wurtzite AlN (space group P63mc), interstitial Ni, charge +1, 1 unpaired electron by DFT (PBEsol) (remark: sensitive to a small gap between the defect's levels) => minimum principal value of the onsite force-constant tensor Φii of the nickel atom 7.6 eV/Å², on-site IFC of Ni (intermediate axis) 16.9 eV/Å², on-site IFC of Ni (stiffest axis) 17.8 eV/Å²